Calculated properties

formula; system; theory; result
dichloro(tetramethylethylenediamine)cobalt adsorbed on α-cristobalite SiO2(101) with 4.9 single silanols per nm²; associative (non-dissociative) adsorption at 0.61 nm⁻²; r²SCAN+rVV10; "shortest donor-H-to-acceptor distance in O-H···Cl hydrogen bonds from the surface 2.10 Å; largest change in Co–Cl bond distance upon adsorption 0.098 Å; largest change in Co–N bond distance upon adsorption -0.026 Å; largest change in C–N bond distance upon adsorption 0.010 Å"
N2H4 adsorbed on β-Si3N4(0001) with 6.0 F and 6.0 NH per nm²; coverage 0.67 per nm², intact; r²SCAN+rVV10; "shortest N-H···N hydrogen bond length, from surface H to acceptor N 1.95 Å; largest change in N–N bond distance upon adsorption -0.003 Å; largest change in N–H bond distance upon adsorption 0.002 Å"